According to r2SCAN-D4//ωB97X-D3(BJ), the gas-phase dissociative electron attachment e⁻ + Ru(EtCp)Et → RuEt⁻ + EtCp (remark: not checked against measurements) has a 0 K thermochemical limit for the reaction of 3.38 eV.
At the LAK on r2SCAN geometries level, an O atom (bonded to 1 In, 1 Ga and 1 Zn; 2.37 Å from the defect) at interstitial H (charge -1; as a hydroxyl; nearest metals Zn at 2.5 Å, In at 2.7 Å, In at 2.7 Å, Zn at 3.1 Å and In at 3.3 Å) in underdense amorphous InGaZnO4 of density 5.24 g/cm³ (remark: such values missed their lab check; a learned potential made the glass; it may ionize in a larger cell; metals trap two of the electrons, and in HSE06 such forms are almost never as stable as charge +1; includes a lasting rearrangement of the glass) shows a ¹⁷O C_Q of 4.31 MHz.
At the PBE0-D3(BJ)//ωB97X-D3(BJ) level, the gas-phase dissociation InFBr2 → InBr2 + F (remark: not checked against measurements) shows a BDE(0 K) of 4.28 eV.
According to transition-state theory on optB88-vdW//r2SCAN+rVV10, the reaction [C4H12NSi]* + Mo(PhEt)2 → [C4H12NSi]Mo(PhEt)* + PhEt (Mo(PhEt)2 = bis(ethylbenzene)molybdenum) at a full inhibitor layer of bis(dimethylamino)dimethylsilane (bound by SiMe2(NMe2)2 + H* → SiC4H12N* + C2H7N; 1.8 per nm²), less one molecule per cell, on amorphous Al2O3 surface bearing 7.2 OH groups per nm² (1.11 nm² cell, gas at 10 Pa) (remark: not checked against measurements; crowded by its periodic images; from a constrained structure, not a true saddle; one patch of a glass that a learned potential made; the slab has a lower form; with estimated vibrations) has a log₁₀ of the net reaction rate per surface site (s⁻¹) at 150 °C, side reactions ignored of -23.7, a log₁₀ of the net reaction rate per surface site (s⁻¹) at 250 °C, side reactions ignored of -17.0 and a log₁₀ of the net reaction rate per surface site (s⁻¹) at 350 °C, side reactions ignored of -14.3.